Simulation summary

[DFT (PBEsol)] orthorhombic NiGe₂ in Cmce: net moment = 0.00 μB/atom